Simulation summary

[NEVPT2] trigonal Ge1 O6 Sb1 Sc1 in P321: energy of the ⁴T2 crystal-field band of trivalent chromium = 1.68 eV, ⁴A2→⁴T1(F) transition energy of Cr³⁺ = 2.62 eV